DFT results

1. Rh5Pt2 (I4/mmm), (100) surface, 5.4 Å film: DFT-HSE06 (remark: doubtful: the cells may differ in a second way, such as a distortion that only some of them made, so their differences needn't come from the stated change) work function 5.15 eV
2. Pt2Cu, (001) film, about 11 Å thick, with Al for the outermost Pt: DFT-PBEsol work function 4.61 eV
3. MgIrO4 (P21/c), (001) surface, 5.0 Å film: DFT (LDA) (remark: doubtful: it includes the strain energy of another functional's geometry) surface energy 1.69 J/m2
4. YScSb2 (Pmmn), (001) surface, 8.4 Å film: DFT-PBEsol work function 3.98 eV
5. Ta2RuPt (I4/mmm), (100) surface, 6.1 Å film: r2SCAN+D3(BJ)-ATM+SOC work function 4.66 eV
6. monoclinic NaPSe₃ (C2/m, No. 12), (0 1 0) slab, t_film = 11.5 Å: DFT-PBEsol electron affinity 3.32 eV
7. hcp Ni, (101̄1) slab, t_film = 7.5 Å: CHGNet 0.3.0 (machine-learned potential) surface energy 1.87 J/m2 [experiment: Ni (fcc, Fm-3m): mean surface energy = 2.27 J/m² (value for 0 K)]
8. tetragonal MgPd₂Cu (P4/mmm, No. 123), point defect Pt_Pd, 1/16 substitution: DFT-HSE06 density of states within about 0.4 eV of the Fermi level 0.180 states/eV per atom
9. Fe6Ge2P (P-62m), (10-10) surface, 21.8 Å film: DFT-r2SCAN mean distance to the nearest neighbour 2.340 Å, distance between the film's outermost nuclei 20.83 Å, shortest distance between two atoms 2.206 Å
10. monoclinic TiCo₆Si₅ (P2/m, No. 10): DFT-PBEsol lattice constant a 5.372 Å, lattice constant b 2.700 Å, lattice constant c 9.293 Å
11. Na5GaGe2 (P21/m): DFT-r2SCAN volume 26.3 Å³/atom
12. orthorhombic V₃O₇ (Pmmn, No. 59): r2SCAN+D3(BJ) calculated widest gap near the Fermi level 1.792 eV, calculated gap between filled and empty levels 0.237 eV